Calculated properties

β-BW by r²SCAN+rVV10 → electronic density of states near the Fermi level (within about 0.2 eV) 0.369 states/eV per atom, ⟨v_F⟩ 7.041 10⁵ m/s
trigonal AlAs2Ga3N2 (space group #156) by DFT-PBEsol → electronic density of states near the Fermi level (within about 0.2 eV) 0.124 states/eV per atom
cubic Ca2FeO6Zr (space group #225) by LDA+U → electronic density of states near the Fermi level (within about 0.2 eV) 0.135 states/eV per atom, spin polarization around the Fermi energy 100 %, largest atomic spin magnetic moment 3.693 μB
orthorhombic CoGe2 (space group #58) by DFT-HSE06 → electronic density of states near the Fermi level (within about 0.2 eV) 0.267 states/eV per atom